Simulation summary

r2SCAN run on NaLi4Cl5 (space group C2/m) finished: ΔHf = -2.1 eV atom⁻¹
r2SCAN run on monoclinic Tl2CrTiCl6 (space group C2, No. 5) finished: volumetric mass density = 4.63 g/cm³, energy above the convex hull of competing phases = 3 meV atom⁻¹, cohesive energy Ec = 3.47 eV atom⁻¹
r2SCAN run on tetragonal V4CrC4 (space group I4/m, No. 87) finished: bulk modulus K = 224 GPa
r²SCAN+rVV10 run on cubic Nd2N3 (space group I-43d, No. 220) finished: ΔHf = -1.1 eV atom⁻¹
PBEsol run on Cs2ScAgC6 (space group Amm2) finished: ΔHf = 0.4 eV atom⁻¹
PBE run on triclinic BaCaP2S6 (space group P-1, No. 2) finished: average volume per atom = 25 Å³ per atom
r²SCAN+rVV10 run on K2PtCl4 (space group P4/mmm) finished: net magnetic moment μ = 0.0 μ_B/atom
r2SCAN run on KIr(PO4)2 (space group C2/m) finished: net magnetic moment μ = 0.0 μ_B/atom
r2SCAN run on orthorhombic FeIrO4 (space group Cmmm, No. 65) finished: net magnetic moment μ = 0.5 μ_B/atom
r2SCAN run on hexagonal ThFe2Co3 (space group P6/mmm, No. 191) finished: ΔHf = -0.1 eV atom⁻¹
r²SCAN+U+rVV10 run on tetragonal Mn(BF4)F (space group I-4, No. 82) finished: ΔHf = -3.0 eV atom⁻¹
HSE06 run on rhombohedral Rb2CuInCl6 (space group R3, No. 146) finished: computed minimum direct energy gap = 2.41 eV